AlGaS3 (Cc); r2SCAN; polycrystalline shear wave velocity: 2.867 km s⁻¹; θD from the mean sound velocity: 327.4 K
Ta2W3CrN6 (C2/m, no. 12); r2SCAN; W–neighbour distance averaged over the 6 closest atoms: 2.195 Å